Calculated properties

orthorhombic AgCu3Nb6 (space group No. 38), (010) biaxial strain, ε∥ = -2.25%, ε⊥ = 0
functional: HSE06 hybrid DFT
calculated band gap: 0.00 eV